TM gives Ti4AuZn (P4/mmm) a density of states within about 0.2 eV of the Fermi level of 0.650 states/eV per atom.
MACE-MPA-0+D3(BJ) (machine-learned potential) gives a nanosheet of Mo2WSe6 (Cm) (1 ML) an energy of formation of -0.57 eV per atom.
vdW-DF-cx predicts that ZrNbV4 (F-43m) has a density of states within about 0.4 eV of the Fermi level of 1.571 states/eV per atom.
r2SCAN+D3(BJ)-ATM gives Cs16SeCl11Br4 (C2/m) a computed widest gap near the Fermi level of 3.030 eV and a computed gap between filled and empty levels of 0.789 eV.